DFT results

rhombohedral Sb₄Se₂S (space group R-3m), (10-17) surface plane; r2SCAN+D4; workfunction: 4.18 eV
orthorhombic ErMnAl (space group Imma), (110) surface plane; r²SCAN; workfunction: 3.63 eV
YPdAu2 (space group Pmmn), (021) surface; r²SCAN; workfunction: 4.03 eV
tetragonal TaNb₂B₂ (space group P4/mbm), (310) surface plane; r²SCAN; workfunction: 4.14 eV
cubic BaCd (space group Pm-3m), (211) surface plane; r²SCAN; workfunction: 2.37 eV
tetragonal CaNi₅Si₂ (space group I4/mmm), (102) surface plane, spin-paired calculation; r²SCAN; workfunction: 3.90 eV
monoclinic FePSe (space group P2₁/c), (100) surface plane, spin-paired calculation; r²SCAN; workfunction: 4.94 eV
hexagonal Hf₅Sn₃ (space group P6₃/mcm), (10-10) surface plane; r²SCAN; workfunction: 4.36 eV
tetragonal TiNi₆Ga (space group P4/mmm), (113) surface plane; r²SCAN; workfunction: 4.69 eV
La3Cu2 (space group I4/mmm), (107) surface; r²SCAN; workfunction: 2.73 eV
monoclinic Sc₈OsPt₂ (space group C2/m), (010) surface plane; r²SCAN; workfunction: 3.54 eV
orthorhombic Ta₆Mo₅Co (space group Immm), (123) surface plane; r²SCAN; workfunction: 4.60 eV
orthorhombic Ca₂ScO₃ (space group Immm), (103) surface plane; r2SCAN+rVV10; workfunction: 3.24 eV
monoclinic Ce₅Ti₂O₁₂ (space group C2/m), (11-2) surface plane; r²SCAN; workfunction: 3.01 eV
orthorhombic MnCoSi (space group Pnma), (101) surface; r²SCAN; workfunction: 4.38 eV
orthorhombic Mn₆CoOs (space group Cmmm), (110) surface plane; r²SCAN; workfunction: 4.06 eV
rhombohedral Ta₈Ir (space group R-3), (01-12) surface plane; r2SCAN+rVV10; workfunction: 4.13 eV
triclinic Fe₁₃Sn₂ (space group P-1), (010) surface plane; r²SCAN; workfunction: 4.40 eV
monoclinic Nb₂V₃Si₄ (space group P2₁/c), (102) surface plane; r²SCAN; workfunction: 4.40 eV
orthorhombic Th₃Cd₂C (space group Cmmm), (130) surface plane; r²SCAN; workfunction: 3.09 eV
rhombohedral Co₃Al₄ (space group R-3m), (01-12) surface plane; r²SCAN; workfunction: 4.53 eV
monoclinic Pd₅Si (space group C2/m), (011) surface plane; r²SCAN; workfunction: 4.78 eV
orthorhombic SrZnBi₂ (space group Cmcm), (021) surface plane; r2SCAN+rVV10; workfunction: 4.01 eV
orthorhombic Ni₃RhSi₄ (space group Pmn2₁), (210) surface plane, spin-paired calculation; r²SCAN; workfunction: 4.66 eV
tetragonal Mg₂Ga₅ (space group I4/mmm), (101) surface plane; r²SCAN; workfunction: 4.30 eV
Na4Sn2Bi5 (space group P2/m), (10-1) surface; r2SCAN+rVV10; workfunction: 3.68 eV
NiPdGe2 (space group P21/m), (102) surface, no spin; r²SCAN; workfunction: 4.57 eV
trigonal LaGa₂H₂ (space group P-3m1), (01-11) surface plane; r²SCAN; workfunction: 3.76 eV
monoclinic NbMo₄ (space group C2/m), (11-1) surface plane; r²SCAN; workfunction: 3.92 eV
hexagonal Ru₂B₃ (space group P6₃/mmc), (11-22) surface plane; r²SCAN; workfunction: 4.69 eV
Fe3Co4 (space group I4/mmm), (107) surface; r²SCAN; workfunction: 4.90 eV
tetragonal Ag₅Te₄ (space group I4/m), (310) surface plane; r2SCAN+rVV10; workfunction: 4.99 eV